compound	symmetry	method	result
Co<sub>6</sub>Ni<sub>5</sub>Rh	Cmmm, orthorhombic	r2SCAN	shortest Ni–Ni distance 2.40 Å; shortest Co–Co distance 2.44 Å; first-neighbor distance r(Co–Ni) 2.46 Å; first-neighbor distance r(Ni–Rh) 2.50 Å
La<sub>4</sub>AgGeO	Cmcm, orthorhombic	r2SCAN	first-neighbor distance r(La–O) 2.45 Å; first-neighbor distance r(La–Ag) 2.97 Å; first-neighbor distance r(La–Ge) 2.99 Å
Sr<sub>3</sub>Fe<sub>2</sub>O<sub>5</sub>Cl<sub>2</sub>	I4/mmm, tetragonal	r²SCAN+U	first-neighbor distance r(Fe–O) 1.88 Å; first-neighbor distance r(Sr–O) 2.54 Å; first-neighbor distance r(Fe–Cl) 3.00 Å
C<sub>11</sub>H<sub>15</sub>Cl<sub>2</sub>N<sub>2</sub>O<sub>3</sub>Re	P2<sub>1</sub>, monoclinic	r²SCAN+rVV10	first-neighbor distance r(N–H) 1.03 Å; first-neighbor distance r(H–C) 1.08 Å; first-neighbor distance r(C–O) 1.22 Å; first-neighbor distance r(N–C) 1.35 Å; first-neighbor distance r(Re–O) 1.68 Å; first-neighbor distance r(Re–Cl) 2.33 Å